Computed values

According to mBJ, Pb2P2S7 in C2, #5 has a hole conductivity effective mass (directional harmonic mean) of 1.359 m0.
At the SevenNet-0 (machine-learned potential) level, La2NiTi3O10 in I-4m2, #119 (+3% biaxial strain in the (110) plane, other dimensions held) shows a strain-induced change in total energy of 19.04 meV atom⁻¹ and a mean in-plane stress (negative in compression) of 7.692 GPa.
At the r²SCAN level, manganese monoselenide in I-4m2, #119 shows a maximum spin magnetic moment on a single atom of 4.322 μ_B.
At the vdW-DF2 level, Lu2GaScO6 in P-6m2, #187 (+1.5% uniaxial strain along [1-100]) shows an electron effective mass of 0.86 m0.